DFT results

Compound, Symmetry, System, Theory, Remark, Isotropic ²⁵Mg hyperfine coupling a [MHz], Axial ²⁵Mg hyperfine coupling b (A∥ = a + 2b) [MHz]
MgO (magnesium monoxide), -, "Ag_Mg defect, charge 0, spin 1/2, about D4h symmetry, nucleus: Mg with 6 O at 2.08 to 2.10 Å, 4.22 Å from the atom with the most spin, mean of 2 alike", DD-PBE0 on HSE06 geometries, the isotropic part lacks core polarization, -2.32, -0.46
AlN (aluminium nitride), -, "Mg_Al–V_Al complex, charge 0, spin 1, about Cs symmetry, nucleus: Mg with 4 N at 2.01 to 2.06 Å, part of the defect, 3.11 Å from the atom with the most spin", PBEsol on HSE06 geometries, the ground state is unsure; may be spin-contaminated; the isotropic part lacks core polarization, -1.45, 0.18
baddeleyite (zirconium(IV) oxide), -, "C_O–Mg_Zr complex, charge 0, spin 1, on the O site with 3 Zr at a mean 2.09 Å, about C1 symmetry, nucleus: Mg with 6 O at 2.00 to 2.34 Å and 1 C at 2.40 Å, part of the defect, 2.4 Å from the atom with the most spin", r²SCAN on HSE06 geometries, the isotropic part lacks core polarization, 1.01, -0.27
theta-aluminum(III) oxide, -, "Mg_Al–V_Al complex, charge -1, spin 3/2, on the Al site with 4 O at a mean 1.77 Å and the Al site with 6 O at a mean 1.93 Å, about Cs symmetry, nucleus: Mg with 6 O at 1.99 to 2.15 Å, part of the defect, 3.56 Å from the atom with the most spin", HSE, the ground state is unsure; the isotropic part lacks core polarization, 0.28, -0.06
wurtzite GaN, P63mc, "Fe on Ga's site next to Mg on Ga's site, charge -1, spin 5/2, about Cs symmetry, nucleus: Mg with 4 N at 2.03 to 2.05 Å, part of the defect, 3.16 Å from the atom with the most spin", r²SCAN on HSE06 geometries, the isotropic part lacks core polarization, -0.39, -0.16
HfZrO4 (hafnium zirconate), No. 7, "Mg_Hf–W_Hf complex, polar orthorhombic phase, Hf and Zr in alternate (001) planes, charge -2, spin 1, about C1 symmetry, nucleus: Mg with 6 O at 2.07 to 2.30 Å, part of the defect, 3.57 Å from the atom with the most spin", r²SCAN on HSE06 geometries, the isotropic part lacks core polarization, -0.80, -0.13
HfO2, Pca21, "Mg on Hf's site next to interstitial H, charge 0, spin 1/2, about C1 symmetry, nucleus: Mg with 7 O at 2.05 to 2.41 Å and 1 H at 2.16 Å, part of the defect, 2.1 Å from the atom with the most spin", DD-PBE0 on HSE06 geometries, this charge is never the stable one; the electron may be partly the host's own; the isotropic part lacks core polarization, 2.76, -0.24
GaP (gallium monophosphide), -, "Mg_Ga–V_P complex, charge +1, spin 1/2, about C3v symmetry, nucleus: Mg with 3 P at 2.46 Å, part of the defect, 3.95 Å from the atom with the most spin", r²SCAN on HSE06 geometries, this charge is never the stable one; the isotropic part lacks core polarization, -4.08, -1.38
InP (indium monophosphide), -, "Mg_In–P_In complex, charge 0, spin 1/2, about C1 symmetry, nucleus: Mg with 4 P at 2.50 to 2.64 Å, part of the defect, 4.78 Å from the atom with the most spin", r²SCAN on HSE06 geometries, the isotropic part lacks core polarization, 0.38, -0.03
h-boron nitride, No. 194, "Mg_B–O_N complex, at the measured lattice, charge +1, spin 1/2, about Cs symmetry, nucleus: Mg with 1 O at 1.95 Å and 3 N at 1.95 to 2.12 Å, part of the defect, 1.95 Å from the atom with the most spin", PBEsol on HSE06 geometries, the isotropic part lacks core polarization, 6.73, -0.61
alpha-quartz silicon(IV) oxide, No. 154, "Ge_Si–Mg_Si complex, charge -1, spin 1/2, about C1 symmetry, nucleus: Mg with 4 O at 1.83 to 1.97 Å, part of the defect, 1.97 Å from the atom with the most spin", DD-PBE0 on HSE06 geometries, "HSE06, which gave the structure, may spread the hole too far; the isotropic part lacks core polarization", 3.96, 0.11
cubic C (carbon), No. 227, "Mg_C–N_C complex, charge 0, spin 1/2, about Cs symmetry, nucleus: Mg with 1 N at 1.80 Å and 11 C at 1.84 to 2.57 Å, part of the defect, 1.87 Å from the atom with the most spin", HSE, the isotropic part lacks core polarization, 11.8, -7.43